First-principles data

Al/Cu(111) (single adatom, 1.5% biaxial tensile strain) by r²SCAN+rVV10 → nearest Cu neighbor distance in the transition-state geometry of the most favorable hop 2.34 Å, perpendicular height at the transition state for the most favourable hop, referenced to the clean surface's highest atom 1.82 Å, Bader charge in the transition state (TS) of the easiest hop 0.85 e, unsigned Hirshfeld spin moment of the adatom in the transition state for the easiest hop 0.00 μB